Calculated properties

With r2SCAN, we obtain for LiHf2Cl6 in P-31m (at 1.5 GPa) a relative volume change of -3.633 %.
With r2SCAN, we obtain for AgCu7 in P-6m2, no. 187 (pressure: 9 GPa) a relative volume change of -6.007 %.
Calculations on Ge8SiC7 in P3m1 (at 1 GPa) with r²SCAN+rVV10 yield a relative volume change of -1.647 %.
With r2SCAN, we obtain for Ti2VMo2 in R-3m, no. 166 (pressure: 6 GPa) a relative volume change of -3.179 %.
Calculations on AgNi8In3 in R3m, no. 160 (pressure: 2.5 GPa) with r2SCAN yield a relative volume change of -1.494 %.
With r2SCAN, we obtain for RbAlSe2O8 in P-3m1, no. 164 (pressure: 16 GPa) a relative volume change of -22.30 %.
Calculations on Hf9Ni11 in I4/m, no. 87 (pressure: 6 GPa) with r2SCAN yield a relative volume change of -3.373 %.
Calculations on WPt5 in P4/mmm, no. 123 (pressure: 16 GPa) with r2SCAN yield a relative volume change of -4.929 %.
With r2SCAN, we obtain for In5N3As2 in I4/mmm, no. 139 (pressure: 3 GPa) a relative volume change of -3.322 %.
Calculations on Pb5Sn2Se2Te5 in R3m (at 3 GPa) with r2SCAN yield a relative volume change of -5.658 %.
Calculations on mitrofanovite Pt3Te4 in R-3m, no. 166 (pressure: 2 GPa) with r2SCAN yield a relative volume change of -3.897 %.
Calculations on Ti3SbO2 in P-3m1, no. 164 (pressure: 9 GPa) with r2SCAN yield a relative volume change of -4.685 %.
With r2SCAN, we obtain for Sc4RuCo in I422, no. 97 (pressure: 8 GPa) a relative volume change of -7.043 %.
With r2SCAN, we obtain for Pb3Si13 in R3m (at 4 GPa) a relative volume change of -4.832 %.
With r2SCAN, we obtain for BaYPdNiO5 in P4mm, no. 99 (pressure: 7.5 GPa) a relative volume change of -5.079 %.
With r2SCAN, we obtain for FeBiO4 in I41/a (at 6 GPa) a relative volume change of -4.632 %.
With r2SCAN, we obtain for Mg2LaTaO6 in R-3 (at 5 GPa) a relative volume change of -2.866 %.
With HSE06, we obtain for TlMgSbBr6 in P312, no. 149 (pressure: 2 GPa) a relative volume change of -10.54 %.
Calculations on MgGeAs2 in I-42d (at 1 GPa) with HSE06 yield a relative volume change of -1.584 %.
Calculations on tetragonal silicon disulfide in I-42d, no. 122 (pressure: 3 GPa) with HSE06 yield a relative volume change of -8.915 %.
With PBEsol, we obtain for Fe5Pt3 in I-4m2, no. 119 (pressure: 1.5 GPa) a relative volume change of -0.739 %.
Calculations on PtCu6In in P-6m2, no. 187 (pressure: 5 GPa) with r2SCAN yield a relative volume change of -2.917 %.
With r2SCAN, we obtain for TiCoCu in I4mm, no. 107 (pressure: 5 GPa) a relative volume change of -2.892 %.
With HSE06+D3, we obtain for InGa2TeSe2 in P3m1 (at 1 GPa) a relative volume change of -4.576 %.